Mo in Im-3m, substitutional Cu-Cu pair on Mo sites, 108-site supercell, 2.66 Å apart on lattice sites 2.73 Å apart, no shared host neighbours; PBEsol on rescaled r²SCAN geometries (remark: the same calculation in r2SCAN missed its lab check on indium's pairs in Cu and Ag); binding energy (positive for attraction) 0.213 eV
Cu in Fm-3m, substitutional Co-P pair (both on Cu sites), supercell of 108 sites, pair distance 3.59 Å, ideal sites 3.57 Å apart, 4 shared host neighbours; PBEsol on rescaled r²SCAN geometries (remark: the same calculation in r2SCAN missed its lab check on indium's pairs in Cu and Ag); binding energy (positive for attraction) -0.029 eV